DFT results

Formula & Case & Method & Mean Bader charge of Zn [e] & Mean Bader charge of Mg [e] & Mean Bader charge of O [e] & Mean Bader charge of S [e] \\
\hline
Zn₀.₆₇Mg₀.₃₃O in the zinc blende structure with S on 2.08% of anion sites & fully relaxed, single Zn₃₂Mg₁₆O₄₇S SQS & r²SCAN+rVV10 & 1.26 & 1.73 & -1.42 & -1.01 \\